Calculated properties

Li₂ZnBr₂I₂ (P1), +2% uniaxial strain along [010], other dimensions held; r²SCAN; energy relative to the unstrained cell 0.773 meV/atom; uniaxial stress, positive in tension 0.392 GPa
oxygen (C2/m), at 6 GPa; rev-vdW-DF2 (remark: doubtful); hole mass (harmonic mean over directions) 1.066 m_e
Ni₃AgSb₂Bi (Cm); MACE-MPA-0 (machine-learned potential); volume 18.7 Å³/atom
Sc₂GeSe (C2/c); SevenNet-l3i5 (machine-learned potential); volume 21.0 Å³/atom